crystal; symmetry; case; functional; remark; surface energy σ [J/m2]
PbSnSe2; P4/nmm; (100) surface, 6.5 Å film; DFT (PBEsol); -; 0.5
Pt-Sn compound PtSn2; P21/c, no. 14; (001) slab, 12.0 Å thick layer; PET-OMAD-S (machine-learned potential); -; 0.8
Ru-Pt-Cu-Al compound Ru2PtCuAl2; Cmmm, no. 65; (010) slab, 12.6 Å thick layer; mBEEF; doubtful: it includes the strain energy of another functional's geometry; 2.6
Ti-Ta-Sn compound Ti2TaSn; P4/mmm, no. 123; (110) slab, 9.6 Å thick layer; PET-OMat-S (machine-learned potential); -; 1.6
Mn2ZrWO8 (manganese zirconium tungsten oxide); Cmmm, no. 65; (010) slab, 7.0 Å thick layer; DFT (PBEsol); not the ground state; 0.2
Ti-Ta-Cu compound Ti2TaCu6; P6/mmm, no. 191; (11-20) slab, 10.9 Å thick layer; DFT (PBEsol); -; 2.5
Sr-Mg-Au-Ag compound SrMgAuAg; R3m, no. 160; (11-20) slab, 14.0 Å thick layer; HSE06 hybrid DFT; doubtful: it includes the strain energy of another functional's geometry; 0.7
CdZn2S2Se; R3m, no. 160; (11-20) slab, 5.9 Å thick layer; DFT-LDA; doubtful: it includes the strain energy of another functional's geometry; 0.5
HfNi2As2 (hafnium nickel arsenide); P-3m1, no. 164; (11-20) slab, 3.9 Å thick layer; HISS; doubtful: it includes the strain energy of another functional's geometry; 1.2
Mg-Ag-In compound Mg2Ag3In; P-3m1, no. 164; (10-10) slab, 12.2 Å thick layer; PET-OMAD-S (machine-learned potential); -; 0.9
Sc-Fe-Ga compound Sc4FeGa; C2/c, no. 15; (110) slab, 12.5 Å thick layer; DFT-LDA; doubtful: it includes the strain energy of another functional's geometry; 1.2
hafnium(IV) nitride; R-3m, no. 166; (10-11) slab, 14.6 Å thick layer; r²SCAN+SOC; doubtful: it includes the strain energy of another functional's geometry; 1.0
AgCuAl2Se4 (silver copper aluminum selenide); I-42m, no. 121; (100) slab, 11.2 Å thick layer; DFT (PBEsol); -; 0.9
Ti-Pt compound TiPt; Pnma, no. 62; (001) slab, 10.9 Å thick layer; EAM (force field); -; 1.9
HfTa2Nb2; R-3m; (0001) surface, 9.5 Å film; DFT (PBEsol); -; 2.8
Ba-Y-Pd-Ga compound BaYPd2Ga2; P-3m1, no. 164; (11-20) slab, 4.5 Å thick layer; HISS; doubtful: it includes the strain energy of another functional's geometry; 1.0